Compound  Space group  System  Theory  Remark  Magnetic moment [μB/atom]
Hf5Co4Pd  P4/mmm  (101)-oriented surface, 9.2-Å-thick slab  PBEsol  -  0.14
Fe5Ni3B4  Amm2  -  r2SCAN  -  0.97
Ir3Co  P-6m2  (11-20)-oriented surface, 6.7-Å-thick slab  HSE06  -  0.76
MnCuGa  P-62m  (10-10)-oriented surface, 20.1-Å-thick slab  r2SCAN+rVV10  -  1.27
SrFeO2Cl  C2/m  -  r2SCAN  not the ground state  1.00
Ba3MnN3  P6_3/m  (0001)-oriented surface, 5.4-Å-thick slab  r2SCAN  doubtful  0.14
Li3CeBi2  P-3m1  -  PBEsol  -  0.16
Mn2ZnC  R-3m  (11-20)-oriented surface, 5.6-Å-thick slab  r2SCAN  -  1.52
EuPd5  Cmmm  -  PBEsol  -  1.08
MnFeAl  P4/nmm  -  PBEsol+SOC  -  0.60
Co5Si  P4/mmm  (101) surface, 9.9 Å film  mBEEF  -  1.23
Fe5Pt5Pd2  -  (100) slab, thickness ≈ 12 Å, indices referred to the ordered cell, Mn substituted for the outermost Fe  HSE06  -  1.69
TiFe2Al5  I4/mmm  (100)-oriented surface, 9.8-Å-thick slab  PBEsol  -  0.38
Hf2VSnS8  P2/m  nanosheet, layer count 1  r2SCAN+D3(BJ)  -  0.08
BaYb2NiO5  -  (100) slab, about 7 Å thick, with manganese in place of the outermost nickel  r2SCAN  4f moments left out  0.38
Mn4CuS8  F-43m  (001)-oriented surface, 4.6-Å-thick slab  PBEsol  not the ground state  0.42